| Compound | Case | Method | Remark | ¹⁷O quadrupolar coupling constant C_Q [MHz] |
|---|---|---|---|---|
| non-crystalline Ga-Zn oxide of metal composition Ga:Zn = 1:1 | O atom (bonded to 1 Ga and 2 Zn; 3.60 Å from the defect) at an O vacancy (charge +2; the missing O was bonded to 2 Ga and 1 Zn; nearest metals Ga at 3.0 Å, Zn at 3.0 Å, Ga at 3.0 Å, Ga at 3.0 Å and Ga at 3.7 Å) | HSE06 on r²SCAN geometries | such values missed their lab check; a learned potential made the glass; includes a lasting rearrangement of the glass | -5.40 |